With GGA-PBEsol, we obtain for Sc5Ga3N8 (Cmm2) a volume of 10.6 Å³/atom.

With SCAN, we obtain for Zn2GeSiN4 (I-42m) a mean electron mass of 0.26 m_e.

Calculations on Ti2Ir3CuSi4 (P-4m2, #115) with OFR2 yield a density of states within about 0.2 eV of the Fermi level of 0.651 states/eV per atom.

With r²SCAN, we obtain for Co5Mo3 (P4/mmm, #123) a net moment of 0.57 μB/atom.